Calculated properties

Mg5Zr3 [Cmmm, #65] was studied in r²SCAN, where its electrons per atom (filled shells, Zr 4d) equals 3.6 and its band centre from the Fermi level (filled shells, Zr 4d) equals -1.22 eV.

Within r2SCAN+rVV10, Sc6Sn2BiTe3 [C2/m, #12] is found to have an electrons per atom (filled shells, Sc 3d) of 1.8, a band centre from the Fermi level (filled shells, Sc 3d) of -2.42 eV, an electrons per atom (filled shells, Sn 5s) of 1.5, a band centre from the Fermi level (filled shells, Sn 5s) of -7.58 eV, an electrons per atom (filled shells, Sn 5p) of 3.4 and a band centre from the Fermi level (filled shells, Sn 5p) of -1.97 eV.

Within r2SCAN+rVV10, C19H15NO2S [P-1, #2] is found to have an electrons per atom (filled shells, C 2p) of 2.8, a band centre from the valence band top (filled shells, C 2p) of -5.41 eV, an electrons per atom (filled shells, H 1s) of 0.7, a band centre from the valence band top (filled shells, H 1s) of -6.42 eV, an electrons per atom (filled shells, O 2p) of 4.8 and a band centre from the valence band top (filled shells, O 2p) of -4.96 eV.

Within r²SCAN, HfZr5N3 [Cmmm, #65] is found to have an electrons per atom (filled shells, Hf 5d) of 2.7, a band centre from the Fermi level (filled shells, Hf 5d) of -2.23 eV, an electrons per atom (filled shells, Zr 4d) of 2.8, a band centre from the Fermi level (filled shells, Zr 4d) of -2.11 eV, an electrons per atom (filled shells, N 2p) of 4.1 and a band centre from the Fermi level (filled shells, N 2p) of -4.88 eV.

Within r2SCAN+U, Ni2(SO4)3 [C2/c, #15] is found to have an electrons per atom (filled shells, Ni 3d) of 8.1, a band centre from the Fermi level (filled shells, Ni 3d) of -2.77 eV, an electrons per atom (filled shells, S 3p) of 1.2, a band centre from the Fermi level (filled shells, S 3p) of -6.33 eV, an electrons per atom (filled shells, O 2p) of 4.8 and a band centre from the Fermi level (filled shells, O 2p) of -3.26 eV.

ScZn2Si [P4/mmm, #123] was studied in r²SCAN, where its electrons per atom (filled shells, Sc 3d) equals 2.4, its band centre from the Fermi level (filled shells, Sc 3d) equals -2.23 eV, its electrons per atom (filled shells, Zn 3d) equals 10, its band centre from the Fermi level (filled shells, Zn 3d) equals -7.67 eV, its electrons per atom (filled shells, Si 3p) equals 3.5 and its band centre from the Fermi level (filled shells, Si 3p) equals -3.33 eV.

CaRhAsO6 [P-31c] was studied in r²SCAN, where its electrons per atom (filled shells, O 2p) equals 4.9 and its band centre from the Fermi level (filled shells, O 2p) equals -3.56 eV.

Within r2SCAN+rVV10, InIr2Te3 [P-3m1] is found to have an electrons per atom (filled shells, In 5s) of 1.4, a band centre from the Fermi level (filled shells, In 5s) of -4.98 eV, an electrons per atom (filled shells, In 5p) of 1.7, an electrons per atom (filled shells, Ir 5d) of 8.2, a band centre from the Fermi level (filled shells, Ir 5d) of -2.42 eV and an electrons per atom (filled shells, Te 5s) of 1.8.

Within r2SCAN+U, Mn2(SO4)(OH)2 [C2/c, #15] is found to have an electrons per atom (filled shells, O 2p) of 5.0 and a band centre from the valence band top (filled shells, O 2p) of -4.34 eV.

Within r²SCAN, InTi3S6 [R-3] is found to have an electrons per atom (filled shells, In 5s) of 1.9, a band centre from the Fermi level (filled shells, In 5s) of -3.36 eV, an electrons per atom (filled shells, In 5p) of 0.9, an electrons per atom (filled shells, Ti 3d) of 2.7, a band centre from the Fermi level (filled shells, Ti 3d) of -3.55 eV and an electrons per atom (filled shells, S 3p) of 4.6.

Within r2SCAN+rVV10, C16H10ClNO2 [P-1, #2] is found to have an electrons per atom (filled shells, C 2p) of 2.7, a band centre from the valence band top (filled shells, C 2p) of -4.86 eV, an electrons per atom (filled shells, H 1s) of 0.7, a band centre from the valence band top (filled shells, H 1s) of -5.93 eV, an electrons per atom (filled shells, O 2p) of 4.6 and a band centre from the valence band top (filled shells, O 2p) of -3.44 eV.

Within r²SCAN, Y2Pt4Ga5 [Fmmm, #69] is found to have an electrons per atom (filled shells, Y 4d) of 2.0, a band centre from the Fermi level (filled shells, Y 4d) of -2.80 eV, an electrons per atom (filled shells, Pt 5d) of 9.0, a band centre from the Fermi level (filled shells, Pt 5d) of -3.80 eV, an electrons per atom (filled shells, Ga 4s) of 1.0 and a band centre from the Fermi level (filled shells, Ga 4s) of -7.52 eV.

Within r2SCAN+rVV10, Cu2PS5 [P1] is found to have an electrons per atom (filled shells, Cu 3d) of 9.6, a band centre from the valence band top (filled shells, Cu 3d) of -2.24 eV, an electrons per atom (filled shells, P 3p) of 2.8, an electrons per atom (filled shells, S 3p) of 4.5 and a band centre from the valence band top (filled shells, S 3p) of -3.64 eV.

Within r²SCAN, GdCd2 [P6/mmm, #191] is found to have an electrons per atom (filled shells, Gd 5d) of 2.7, a band centre from the Fermi level (filled shells, Gd 5d) of -1.65 eV, an electrons per atom (filled shells, Gd 4f) of 7.0, a band centre from the Fermi level (filled shells, Gd 4f) of -5.75 eV, an electrons per atom (filled shells, Cd 4d) of 9.9 and a band centre from the Fermi level (filled shells, Cd 4d) of -8.96 eV.

Nb2PdIn [Pmma, #51] was studied in r²SCAN, where its electrons per atom (filled shells, Nb 4d) equals 4.2, its band centre from the Fermi level (filled shells, Nb 4d) equals -2.02 eV, its electrons per atom (filled shells, Pd 4d) equals 9.3, its band centre from the Fermi level (filled shells, Pd 4d) equals -3.48 eV, its electrons per atom (filled shells, In 5s) equals 1.0 and its band centre from the Fermi level (filled shells, In 5s) equals -6.45 eV.

Fe2AuAl [P4mm, #99] was studied in r²SCAN, where its electrons per atom (filled shells, Fe 3d) equals 6.8, its band centre from the Fermi level (filled shells, Fe 3d) equals -2.60 eV, its electrons per atom (filled shells, Au 5d) equals 9.6, its band centre from the Fermi level (filled shells, Au 5d) equals -5.71 eV, its electrons per atom (filled shells, Al 3p) equals 2.5 and its band centre from the Fermi level (filled shells, Al 3p) equals -4.42 eV.

Sn3WO6 [C2/c, #15] was studied in r2SCAN+rVV10, where its electrons per atom (filled shells, Sn 5s) equals 1.6, its band centre from the valence band top (filled shells, Sn 5s) equals -4.11 eV, its electrons per atom (filled shells, Sn 5p) equals 1.1, its band centre from the valence band top (filled shells, Sn 5p) equals -3.17 eV, its electrons per atom (filled shells, W 5d) equals 3.1 and its band centre from the valence band top (filled shells, W 5d) equals -5.36 eV.

Sc4Ru2Sn5 [P2/m] was studied in r²SCAN, where its electrons per atom (filled shells, Sc 3d) equals 1.9, its band centre from the Fermi level (filled shells, Sc 3d) equals -1.97 eV, its electrons per atom (filled shells, Ru 4d) equals 7.5, its band centre from the Fermi level (filled shells, Ru 4d) equals -2.05 eV, its electrons per atom (filled shells, Sn 5s) equals 1.5 and its band centre from the Fermi level (filled shells, Sn 5s) equals -7.45 eV.

PrCr2B6 [Immm, #71] was studied in r²SCAN, where its electrons per atom (filled shells, Pr 5d) equals 2.1, its band centre from the Fermi level (filled shells, Pr 5d) equals -3.73 eV, its electrons per atom (filled shells, Cr 3d) equals 5.0, its band centre from the Fermi level (filled shells, Cr 3d) equals -2.85 eV, its electrons per atom (filled shells, B 2p) equals 2.5 and its band centre from the Fermi level (filled shells, B 2p) equals -4.90 eV.

Within r²SCAN, YCuIn4 [Cmcm, #63] is found to have an electrons per atom (filled shells, Y 4d) of 2.1, a band centre from the Fermi level (filled shells, Y 4d) of -2.33 eV, an electrons per atom (filled shells, Cu 3d) of 9.7, a band centre from the Fermi level (filled shells, Cu 3d) of -3.82 eV, an electrons per atom (filled shells, In 5s) of 1.1 and a band centre from the Fermi level (filled shells, In 5s) of -5.88 eV.

Li2AgNpO6 [C2/m, #12] was studied in r²SCAN (remark: Its Ag is formally divalent, but has no moment here. Opposed spins weren't tried, and may lie lower and have a far wider gap, so this state and its values may be false), where its electrons per atom (filled shells, O 2p) equals 4.6 and its band centre from the valence band top (filled shells, O 2p) equals -2.44 eV.

RhAuBi4 [P4/mmm, #123] was studied in r2SCAN+rVV10, where its electrons per atom (filled shells, Rh 4d) equals 8.5, its band centre from the Fermi level (filled shells, Rh 4d) equals -2.35 eV, its electrons per atom (filled shells, Au 5d) equals 9.6, its band centre from the Fermi level (filled shells, Au 5d) equals -4.95 eV, its electrons per atom (filled shells, Bi 6s) equals 1.9 and its band centre from the Fermi level (filled shells, Bi 6s) equals -10.92 eV.

Within r²SCAN, AcGaAlH [P3m1, #156] is found to have an electrons per atom (filled shells, Ac 6d) of 2.1, a band centre from the valence band top (filled shells, Ac 6d) of -2.90 eV, an electrons per atom (filled shells, Ac 5f) of 0.4, a band centre from the valence band top (filled shells, Ac 5f) of -2.99 eV, an electrons per atom (filled shells, Ga 4s) of 1.0 and a band centre from the valence band top (filled shells, Ga 4s) of -6.67 eV.

Within r²SCAN, InAl [P2_1/m, #11] is found to have an electrons per atom (filled shells, In 5s) of 1.2, a band centre from the Fermi level (filled shells, In 5s) of -4.91 eV, an electrons per atom (filled shells, In 5p) of 1.8, a band centre from the Fermi level (filled shells, In 5p) of -3.77 eV, an electrons per atom (filled shells, Al 3p) of 1.9 and a band centre from the Fermi level (filled shells, Al 3p) of -4.32 eV.

Within r2SCAN+U, PbNiSi2O6 [C2/c, #15] is found to have an electrons per atom (filled shells, Pb 6s) of 1.9, a band centre from the valence band top (filled shells, Pb 6s) of -4.98 eV, an electrons per atom (filled shells, Pb 6p) of 0.8, a band centre from the valence band top (filled shells, Pb 6p) of -3.75 eV, an electrons per atom (filled shells, Ni 3d) of 8.2 and a band centre from the valence band top (filled shells, Ni 3d) of -2.74 eV.

Within r2SCAN+rVV10, Sr2BiSbS5 [Cmc2_1, #36] is found to have an electrons per atom (filled shells, S 3p) of 4.9 and a band centre from the valence band top (filled shells, S 3p) of -3.33 eV.

AgH4F5 [I4_1/a, #88] was studied in r²SCAN, where its electrons per atom (filled shells, Ag 4d) equals 10, its band centre from the valence band top (filled shells, Ag 4d) equals -0.39 eV, its electrons per atom (filled shells, H 1s) equals 0.3, its band centre from the valence band top (filled shells, H 1s) equals -7.80 eV, its electrons per atom (filled shells, F 2p) equals 5.6 and its band centre from the valence band top (filled shells, F 2p) equals -4.53 eV.

Within r²SCAN, Y5Te [Cm] is found to have an electrons per atom (filled shells, Y 4d) of 2.1, a band centre from the Fermi level (filled shells, Y 4d) of -1.09 eV, an electrons per atom (filled shells, Te 5s) of 1.6, a band centre from the Fermi level (filled shells, Te 5s) of -12.44 eV, an electrons per atom (filled shells, Te 5p) of 4.4 and a band centre from the Fermi level (filled shells, Te 5p) of -4.24 eV.

Within r²SCAN, Y2PtGa [P2_1/m, #11] is found to have an electrons per atom (filled shells, Ga 4p) of 2.5 and a band centre from the Fermi level (filled shells, Ga 4p) of -1.87 eV.

Mg4NiIrIn2 [P-6m2, #187] was studied in r²SCAN, where its electrons per atom (filled shells, Ni 3d) equals 9.0, its band centre from the Fermi level (filled shells, Ni 3d) equals -1.46 eV, its electrons per atom (filled shells, Ir 5d) equals 8.5, its band centre from the Fermi level (filled shells, Ir 5d) equals -2.35 eV, its electrons per atom (filled shells, In 5s) equals 1.5 and its band centre from the Fermi level (filled shells, In 5s) equals -5.87 eV.

YMg2Sn2 [Cmcm, #63] was studied in r²SCAN, where its electrons per atom (filled shells, Y 4d) equals 2.4, its band centre from the Fermi level (filled shells, Y 4d) equals -1.97 eV, its electrons per atom (filled shells, Sn 5s) equals 1.5, its band centre from the Fermi level (filled shells, Sn 5s) equals -7.20 eV, its electrons per atom (filled shells, Sn 5p) equals 3.0 and its band centre from the Fermi level (filled shells, Sn 5p) equals -2.35 eV.

Pd6AuAs [C2/m, #12] was studied in r²SCAN, where its electrons per atom (filled shells, Pd 4d) equals 9.3, its band centre from the Fermi level (filled shells, Pd 4d) equals -2.54 eV, its electrons per atom (filled shells, Au 5d) equals 9.7, its band centre from the Fermi level (filled shells, Au 5d) equals -4.06 eV, its electrons per atom (filled shells, As 4s) equals 1.6 and its band centre from the Fermi level (filled shells, As 4s) equals -11.99 eV.